With r2SCAN+U, we obtain for the (010) face of MnP2O7 (space group P21/c) (O termination above O) a surface energy per unit area of 1.24 J/m^2.
Calculations on the (0001) face of NiPdF6 (space group R-3) (a half-occupied layer of Ni termination above 3 F, from the bulk band edges) with r2SCAN+U yield an electron affinity (EA) of 8.33 eV.